First-principles data

ωB97M-V//r2SCAN+rVV10 with a CCSD(T) cluster correction gives the reaction SiH2(g) + H* → SiH3* (insertion in a surface bond) at a surface Si atom on H-covered Si(001)-2×1, strained by −3.0% in its plane (2.22 nm² cell) (remark: not checked against measurements; a structure isn't fully relaxed) an adsorption energy before reaction, E(adsorbed) − E(separated) of -0.90 eV and an E$_{rxn}$ (product vs. separated reactants) of -2.74 eV.
rev-vdW-DF2//r2SCAN+rVV10 gives the etch step (*O)Si(CH3)3 + H2O(g) → *OH + Si(CH3)3(OH)(g) (H2O breaking the last Si-O back bond) on α-cristobalite SiO$_{2}$(101) slab terminated by 4.9 single Si–OH groups per nm² of surface (1.63 nm² surface cell) (remark: not checked against measurements) an E$_{ads}$ = E(surface + reactant) − E(surface) − E(reactant) of -0.61 eV, a ΔE$_{rxn}$ with reactants and products at infinite separation of 0.41 eV, a reaction energy from separated reactants to adsorbed products of -0.47 eV and a desorption energy E$_{des}$ of the volatile product of 0.88 eV.